{"formula": "Mg3CdS4", "sg": "P-43m", "xc": "r2SCAN meta-GGA", "enthalpy of formation [eV/atom]": -1.44}
{"formula": "YCuZnP2", "sg": "P3m1", "xc": "r2SCAN meta-GGA", "enthalpy of formation [eV/atom]": -0.91}
{"formula": "inverse perovskite Lu3InN", "xc": "r2SCAN meta-GGA", "enthalpy of formation [eV/atom]": -1.14}
{"formula": "Ti3AlN", "sg": "Pm-3m", "xc": "r2SCAN meta-GGA", "enthalpy of formation [eV/atom]": -1.03}
{"formula": "BaZnAl3", "sg": "I4mm", "xc": "r2SCAN meta-GGA", "enthalpy of formation [eV/atom]": -0.29}
{"formula": "BeAlB", "sg": "F-43m", "xc": "r2SCAN meta-GGA", "enthalpy of formation [eV/atom]": -0.09}
{"formula": "KTaF6", "sg": "Fm-3m", "xc": "DFT (PBEsol)", "enthalpy of formation [eV/atom]": -3.27}
{"formula": "Nb4NiSi", "sg": "P4/mcc", "xc": "r2SCAN meta-GGA", "enthalpy of formation [eV/atom]": -0.40}
{"formula": "inverse perovskite La3InN", "xc": "r2SCAN meta-GGA", "enthalpy of formation [eV/atom]": -1.04}
{"formula": "CaBeSi", "sg": "P-6m2", "xc": "r2SCAN meta-GGA", "enthalpy of formation [eV/atom]": -0.37}
{"formula": "ScPt2Si", "sg": "Cmcm", "xc": "r2SCAN meta-GGA", "enthalpy of formation [eV/atom]": -1.21}
{"formula": "MgIr2B2", "sg": "I4/mmm", "xc": "r2SCAN meta-GGA", "enthalpy of formation [eV/atom]": -0.37}
{"formula": "KCaP", "sg": "P4/nmm", "xc": "r2SCAN meta-GGA", "enthalpy of formation [eV/atom]": -0.97}
{"formula": "double perovskite Ba2ScSbO6", "xc": "r2SCAN meta-GGA", "enthalpy of formation [eV/atom]": -2.96}
{"formula": "A15 Nb3Ga", "xc": "r2SCAN meta-GGA", "enthalpy of formation [eV/atom]": -0.24}
{"formula": "NaGaO2", "sg": "R-3m", "xc": "HSE06 hybrid DFT", "enthalpy of formation [eV/atom]": -1.89}
{"formula": "NaZnAs", "sg": "P4/nmm", "xc": "r2SCAN meta-GGA", "enthalpy of formation [eV/atom]": -0.54}
{"formula": "CeCoSi2", "sg": "Cmcm", "xc": "r2SCAN meta-GGA", "enthalpy of formation [eV/atom]": -0.73}
{"formula": "K3GaF6", "sg": "Fm-3m", "xc": "r2SCAN meta-GGA", "enthalpy of formation [eV/atom]": -3.04}
{"formula": "Tl2HgSnSe4", "sg": "I-42m", "xc": "r2SCAN+rVV10", "enthalpy of formation [eV/atom]": -0.44}
{"formula": "KTlSe2", "sg": "R-3m", "xc": "r2SCAN meta-GGA", "enthalpy of formation [eV/atom]": -0.71}
{"formula": "Li2MgSiS4", "sg": "Pmn21", "xc": "r2SCAN meta-GGA", "enthalpy of formation [eV/atom]": -1.34}
{"formula": "alpha-Li2O", "measured": "formation enthalpy -142.4 kcal/mol (fluorite type, 298 K)", "xc": "r2SCAN meta-GGA", "enthalpy of formation [eV/atom]": -1.98}
{"formula": "Cs2GeF6", "sg": "P-3m1", "xc": "r2SCAN meta-GGA", "enthalpy of formation [eV/atom]": -3.01}